First-principles data

Q: What does harmonic transition-state theory on optB88-vdW//rev-vdW-DF2 give for the Langmuir–Hinshelwood step cyclo[C(O)CCH<sub>2</sub>CHCHCHCHCH](a) + O(a) → cyclo[C(O)CCH<sub>2</sub>CHCHCCHCH](a) + OH(a) over Rh(100) (remark: the same calculation in rev-vdW-DF2 missed its lab check on barriers; a lower path, on which other bonds change too, may exist)?
A: The log10 k<sub>fwd</sub> (s⁻¹ per site, unit coverages) at 200 °C is -0.6, the log10 k<sub>fwd</sub> (s⁻¹ per site, unit coverages) at 300 °C is 1.7, the log10 k<sub>fwd</sub> (s⁻¹ per site, unit coverages) at 400 °C is 3.3 and the log₁₀(k_−1/s⁻¹), reverse step, per site with θ = 1 for each reacting adsorbate, T = 300 °C is 0.0.